First-principles data

rVV10 gives C4H9NSe3 [P212121] a harmonic mean of the directional hole effective masses of 1.289 mₑ.